Crystal  Space group  Method  Mass per unit volume [g cm⁻³]  Electronic density of states at the Fermi level N(E<sub>F</sub>) [per eV per atom]
Ga<sub>2</sub>Rh<sub>3</sub>Ti  P4/nmm, No. 129  r2SCAN-L  9.71  0.38